First-principles data

CH3CH(CH3)NC(CH2)NCH(CH2)CH2* dissociation to CH3C(CH3)NC(CH2)NCH(CH2)CH2* and H* on NiSi(010) with mixed Ni/Si termination (indexed with b < a < c) by rev-vdW-DF2 (remark: not checked against measurements) => reaction energy (each species adsorbed separately) 0.26 eV
TaN (Fm-3m, no. 225), free-standing [111] nanowire (d = 0.65 nm), 24 atoms per repeat, as Ta12N12, 300 K, current along the wire by RPBE on rescaled r2SCAN geometries (remark: not checked against measurements; partly reconstructed from the ideal cut; functionals differ widely on its moments) => ballistic conductance (Fermi level shifted by -0.2 eV) 0.889 G₀, ballistic conductance (Fermi level shifted by -0.1 eV) 0.339 G₀, ballistic conductance (Fermi level shifted by +0.1 eV) 0.309 G₀, ballistic conductance (Fermi level shifted by +0.2 eV) 1.02 G₀
the reaction Ir(hfac)(CO)2* + O* → Ir(hfac)(CO)* + CO2* on Ir(111) precovered with 5.0 O per nm², 1.61 nm² cell, hfac: hexafluoroacetylacetonate by RPBE//rev-vdW-DF2 (remark: the barrier may be far too high, as the path may not begin at the reactant's lowest pose; the barrier may be too low, as DFT didn't follow the whole path; DFT didn't follow the whole path) => activation barrier from the separately adsorbed reactants 2.01 eV
(101) surface of α-cristobalite SiO2 with 4.9 Q³ silanols/nm², band of the antisymmetric C-H stretch of CH3 bonded to Si (6 modes per cell) at the reacting site before the step O-SiMe3* + Si2Cl6 → O-Si(SiCl3)Cl2* + SiMe3Cl (earlier: SiMe3(NMe2) binds at O-H and loses NMe2 as HNMe2; SiCl3 = trichlorosilyl), 1.6 nm² cell by PBEsol (remark: such values missed their lab check in r2SCAN+rVV10) => harmonic wavenumber (intensity-weighted mean) 3036 cm-1
reaction WH2Cp2(g) + 4 CH3CH2OH(g) → W(s) + 4 CH3CHO(g) + 5 C2H4(g) by r2SCAN+rVV10//rev-vdW-DF2 (remark: this method missed its lab check, putting depositions too far uphill) => electronic reaction energy 3.58 eV, reaction free energy with each gas at 1 bar (200 °C) -0.27 eV, reaction free energy with each gas at 1 bar (300 °C) -0.98 eV, reaction free energy with each gas at 1 bar (400 °C) -1.69 eV
CoSi2 (Fm-3m, no. 225), interstitial fluorine (F_i) diffusion, under 1 bar of F2, as if the solution stayed dilute and no compound formed by RPBE + harmonic transition-state theory on rescaled r2SCAN geometries and vibrations (remark: not checked against measurements; reaching this path from the most stable site may cost more; beyond the dilute limit, so only a formal value) => log10 of the permeability in atoms/(m s) (100 °C) 3.0, log10 of the permeability in atoms/(m s) (400 °C) 9.9, log10 of the permeability in atoms/(m s) (800 °C) 13.2
gas-phase dissociative ionization e⁻ + Te(NH2)(NHtBu) → Te(NHtBu) + NH2⁺ + 2 e⁻ by CCSD(T)//ωB97X-D3(BJ) (remark: not checked against measurements) => thermochemical threshold energy at 0 K 13.39 eV
zinc-blende CdTe (F-43m), Sb on Te's site by r2SCAN+rVV10 with HSE06 band edges (remark: a further charge may be stable; this method missed its lab check) => highest stable charge 0.00 e, lowest stable charge -1 e
bare (110) surface of RuAl, ordered monolayer of the phosphonic acid C12H24F3O3P (R-PO(OH)2 → RPO3H* + ½ H2, R = 12,12,12-trifluorododecyl), 3.19 molecules per nm², 2 per cell by r2SCAN+rVV10 on rev-vdW-DF2 geometries (remark: this kind of calculation missed its lab check; r2SCAN+rVV10's magnetism here may be an artefact; such changes were mostly too negative) => change in work function on coating -0.78 eV
Si0.5Ge0.5(100)-(2×1) with one Cl per dimer atom, etch step Cl(g) → Cl (on the site's own Ge), with none of the surface's bonds parted, though Ge-Ge is stretched to 3.0 Å (the first reaction of Cl• near the Ge-Si dimer bond of (*Ge)2(*SiCl)GeCl), at a site where one Ge atom starts bonded to Cl at 2.16, Ge at 2.44, Ge at 2.45, Si at 2.47 Å, 1.22 nm² cell by r2SCAN+rVV10 (remark: its electronic state is in doubt; one random arrangement of the alloy; the etchant has already bound at the start; the saddle may be that of another motion) => zero-point correction to the activation barrier (from the start of the path) -0.02 eV
diffusion of the pair of substitutional S and a vacancy on Al sites along the Σ3 (111)[1-10] symmetric tilt grain boundary in CsCl-type NiAl by r2SCAN (remark: not checked against measurements; the defect's lowest form includes an antisite, and might come apart; a path might leave an antisite behind; may depend on the cell's width; a lower path may exist) => migration barrier (along [1-10]) 1.62 eV, migration barrier (along [11-2]) 1.62 eV, migration barrier in the easiest direction minus the bulk's -0.70 eV, migration barrier in the easiest direction minus the bulk's, plus the segregation energy -1.31 eV
fluorinated α-Al2O3(0001), with 10.2 F per nm², reaction Al* + 3 F* + PEt3(g) → Al vacancy + AlF3(PEt3)(g) at a top Al atom (originally bonded to 3 F and 3 O), in a rebuilt form of the surface, 1.37 nm² cell by rev-vdW-DF2//r2SCAN+rVV10 (remark: not checked against measurements; the surface has many rebuilt forms, and lower ones may exist) => overall reaction energy per atom removed 2.47 eV
bare Ta(110) surface, band of the bend of CH bonded to two C and two Ta (the 2nd highest in wavenumber of 9 such; 2 modes per cell) at the reacting site after the step RuCp2 → Ru(C5H5)* + C5H5*, 1.2 nm² cell by rev-vdW-DF2 (remark: such values missed their lab check in r2SCAN+rVV10; the product may have lower forms) => harmonic wavenumber (intensity-weighted mean) 1206 cm-1
Ce-doped polar orthorhombic Hf0.5Zr0.5O2 (Pca2₁) with Ce on 12.5% of cation sites, (111) film at +2% biaxial strain, one quasi-random Hf14Zr14Ce4O64 cell, uniform polarization reversal with the polar and spacer layers swapping roles by r2SCAN+rVV10 (remark: not checked against measurements; the band's highest image may be no saddle; another path to the same state is lower) => switching barrier 60.9 meV per formula unit
Ru(acac)2(CO)2 adsorbed on Ru(0001) precovered with 5.0 CH3 per nm², 1.59 nm² cell, acac: acetylacetonate by rev-vdW-DF2 => longest Ru-C bond length within the adsorbate 2.15 Å
clean m-HfO2(-111), surface Hf atom (bonded to 5 O, and to C of the adsorbate; 1.0 Å below the adsorbate-free surface's top heavy atom) beside reacted CF2 (split into CF (on Hf and O) and F (on Hf)), coverage 0.76 per nm² by r2SCAN on r2SCAN+rVV10 geometries (remark: other products may be lower) => Bader charge of Hf (ground state) 2.57 e, Bader charge of Hf (with the core hole, counting its charge) 2.67 e
a-In-Ga-O (cation ratio In:Ga = 1:1), In atom (bonded to 6 O at 2.05 to 2.49 Å), defect-free, quenched sample 5 by r2SCAN (remark: such values missed their lab check, which had only other elements; a learned potential made the glass; the sign means little, as η is near 1) => quadrupole coupling C_Q of ¹¹⁵In 137 MHz, field-gradient asymmetry η 0.96
surface reaction SiH4_ad → SiH3_ad + H_ad on Si-terminated Mo3Si(110) in the presence of 17.7 coadsorbed F per nm², 1.35 nm² cell by harmonic transition-state theory on r2SCAN+rVV10//rev-vdW-DF2 (remark: the same calculation in rev-vdW-DF2 missed its lab check on clean surfaces' barriers; the surface itself rearranges; the layer rearranges into a higher form than its reference, and a lower one may exist; the barrier may be too high, as the path starts above the reactants' lowest state) => log10 of the backward rate constant in s⁻¹ (300 °C, per site at unit coverages) 7.7
pristine Au(111), ordered monolayer of the amine C18H39N (R-NH2 → RNH2*, R = octadecyl), 3.92 molecules per nm², 2 per cell by BEEF-vdW on rev-vdW-DF2 geometries (remark: not checked against measurements; without the herringbone reconstruction; not every molecule is bonded to the surface) => reaction energy per molecule (from the uncoated surface and the gas, negative if favourable) -1.38 eV
one Ag adatom on the Pt(111) surface biaxially compressed by 3% by RPBE (remark: the same calculation in r2SCAN+rVV10 missed its lab check on metal adatoms) => adsorption energy from the free atom (negative if bound) -2.008 eV
reactant complex of the gas-phase protolysis TaH3Cp2 + HCOOH → TaH2(HCOO)Cp2 + H2, singlet by PW6B95-D3(BJ)//ωB97X-D3(BJ) (remark: not checked against measurements) => enthalpy at 298 K relative to the separated reactants -38.5 kJ/mol
gaseous Pd(hfac), name: (hexafluoroacetylacetonato)palladium by G0W0@ωB97X-D3(BJ)//ωB97X-D3(BJ) (remark: not checked against measurements) => binding energy of occupied level 7 (counted from the highest, with levels of like energy grouped) 11.0 eV, binding energy of occupied level 8 (counted from the highest, with levels of like energy grouped) 11.0 eV, binding energy of occupied level 9 (counted from the highest, with levels of like energy grouped) 11.4 eV, binding energy of occupied level 10 (counted from the highest, with levels of like energy grouped) 12.2 eV, binding energy of occupied level 11 (counted from the highest, with levels of like energy grouped) 12.5 eV, binding energy of occupied level 12 (counted from the highest, with levels of like energy grouped) 12.6 eV
reaction WO2Cl2* → WO2Cl* + Cl* on Si-terminated tetragonal WSi2(112) precovered with 4.8 CH3 per nm², 1.24 nm² cell by harmonic transition-state theory on r2SCAN+rVV10//rev-vdW-DF2 (remark: the same calculation in rev-vdW-DF2 missed its lab check on clean surfaces' barriers; the surface itself rearranges; the layer rearranges into a higher form than its reference, and a lower one may exist; the barrier may be far too high, as the path may not begin at the reactant's lowest pose; the saddle has no imaginary mode on a rigid slab; may be too fast, as any rise to the separated fragments isn't counted) => log10 of the forward rate constant in s⁻¹ (200 °C) -2.1, log10 of the forward rate constant in s⁻¹ (300 °C) 0.5, log10 of the forward rate constant in s⁻¹ (400 °C) 2.4
SnO2 (P4_2/mnm, no. 136), rutile-type structure, in tension along [110], other stresses relaxed by r2SCAN => Young's modulus (at small strain) 360 GPa
SiC (P63mc), O on Si's site at the double Shockley stacking fault (6,2) on (0001), 4H polytype, Zhdanov numbers counted towards the Si face, charge 0 by PBEsol on rescaled r2SCAN geometries (VASP) (remark: not checked against measurements) => segregation energy (on the site nearest the fault plane, negative if bound, from the bulk's hexagonal site) -0.001 eV, segregation energy (on the lowest site near the fault, negative if bound, from the bulk's hexagonal site) -0.002 eV
N_C–H complex near the interface between SiO2 and the polar faces of 4H-SiC, 3.9 Å into the 4H-SiC from interface 1, the Si face, (0001), of 4H-SiC against SiO2 by TASK (remark: one site in one model; shallow levels aren't counted; the passivant doesn't stay bonded at the defect; its depth differs with its charge) => stable charge with the Fermi level at the VBM of 4H-SiC 2 e, stable charge with the Fermi level at the CBM of 4H-SiC 0.00 e
bare Pd(111), surface Pd atom (bonded to 9 Pd, and to F of the adsorbate; level with the adsorbate-free surface's top heavy atom; one of 8 alike) beside reacted ClF3 (split into Cl (on Pd) and 3 × F (on Pd)), coverage 0.95 per nm² by RPBE ΔSCF on r2SCAN+rVV10 geometries (remark: its lab check passed, but had no case like this; other products may be lower) => core-level Pd 3d5/2 binding energy (from the Fermi level, calibrated to one measured line) 334.82 eV, core-level Pd 3d5/2 binding-energy shift (relative to the substrate's own line) -0.27 eV
bulk GaSb (F-43m) in which 3.12% of the gallium sites are occupied by magnesium (impurity density 5.5×10²⁰ cm⁻³), periodic array of neutral dopants, at the undoped r2SCAN+rVV10 lattice, no spin-orbit coupling by TASK on r2SCAN geometries (remark: not checked against measurements) => Fermi level below the valence band edge (undoped host with as many holes in jellium) 0.272 eV
Sc(OH)Cl2···H2O precursor complex on the gas-phase protolysis pathway to Sc(OH)2Cl + HCl, singlet by PBE0-D3(BJ)//ωB97X-D3(BJ) (remark: not checked against measurements) => enthalpy at 298 K relative to the separated reactants -108.4 kJ/mol
transition state of the gas-phase silylation YCp3 + SiH4 → Y(SiH3)Cp2 + CpH, singlet path by ωB97X-D3(BJ) => magnitude of the imaginary frequency 541 cm-1, Y-H distance (additional bond between the two reactants) 2.18 Å, Y-H Mayer bond order (additional bond between the two reactants) 0.14, total Hirshfeld charge on the first reactant's atoms 0.18 e
alpha-quartz GeO2 (P3121), F on O's site next to Hf on Ge's site, charge 0, spin 1/2, about C1 symmetry, nucleus: Ge with 3 O at 1.75 to 1.77 Å, with the most spin by DD-PBE0 on HSE06 geometries (remark: this charge is never the stable one) => net spin on the atom (in its Voronoi cell) 0.479 electrons
otherwise H-covered Si(001)-2×1, band of the antisymmetric Ge-H stretch of GeH3 bonded to Ge (2 modes per cell) at the reacting site after the step Ge2H6(g) → Ge2H5* + H* (at the two atoms of one dimer (bare Si and bare Ge)), 2.4 nm² cell by r2SCAN+rVV10 (remark: the product may have lower forms) => harmonic wavenumber of the band's lowest mode 2142 cm-1, harmonic wavenumber of the band's highest mode 2152 cm-1, harmonic wavenumber (as seen by a field normal to the surface) 2143 cm-1, harmonic wavenumber (as seen by a field parallel to the surface) 2150 cm-1